{"formula": "Cs2MnTe2", "sg": "Ibam, No. 72", "xc": "r²SCAN+rVV10", "total magnetic moment per atom [Bohr magnetons per atom]": 0.0}
{"formula": "NaV4O9", "sg": "Pc, No. 7", "xc": "r²SCAN+U", "remark": "the magnetic order is undecided", "total magnetic moment per atom [Bohr magnetons per atom]": 0.1}
{"formula": "CaYO(BO3)", "sg": "Pnma, No. 62", "xc": "DFT-r2SCAN", "total magnetic moment per atom [Bohr magnetons per atom]": 0.0}
{"formula": "NiSi", "sg": "Pmmn, No. 59", "xc": "DFT-r2SCAN", "total magnetic moment per atom [Bohr magnetons per atom]": 0.0}
{"formula": "La3MnGaS7", "sg": "P6_3, No. 173", "xc": "DFT-r2SCAN", "total magnetic moment per atom [Bohr magnetons per atom]": 0.0}
{"formula": "TmAgMo2O8", "sg": "P4/nnc, No. 126", "xc": "DFT-HSE06", "remark": "4f moments left out", "total magnetic moment per atom [Bohr magnetons per atom]": 0.0}
{"formula": "GeNb2Te4", "sg": "P2_1/c, No. 14", "xc": "r²SCAN+D4", "total magnetic moment per atom [Bohr magnetons per atom]": 0.0}
{"formula": "Ca2Ni3Ga5", "sg": "Ibam, No. 72", "xc": "DFT-r2SCAN", "total magnetic moment per atom [Bohr magnetons per atom]": 0.0}